Computed values

r2SCAN gives the (0 1 0) face of ZrHfN2IBr (space group P2, #3) a surface formation energy of 0.0 J m⁻².

r2SCAN gives CuCaLiSi (space group Pmmn, #59) a computed bandgap of 0.0 eV.

HSE06 predicts that MoSn2La12SrO24 (space group P-1, #2) has a computed bandgap of 1.6 eV.

r²SCAN+rVV10 gives Sn2Nb2O7 (space group C2/c) a cell volume per atom of 14 Å³/atom.

r²SCAN+rVV10 gives In8ZnMg3S16 (space group Pm, #6) a cell volume per atom of 22 Å³/atom.

r2SCAN gives Hg2Hf2Zr2N3 (space group P-3m1) a cell volume per atom of 15 Å³/atom.

r2SCAN predicts that B20 MnGe has a density ρ of 7.40 g cm⁻³, a decomposition energy ΔE_d (compound minus competing phases) of 88 meV atom⁻¹, a cohesive energy per atom of 3.62 eV atom⁻¹ and a N(E_F) of 0.41 per eV per atom.

rev-vdW-DF2 gives WCu2Te4 (space group P-42_1c, #114) a ΔE_f of 0.0 eV atom⁻¹.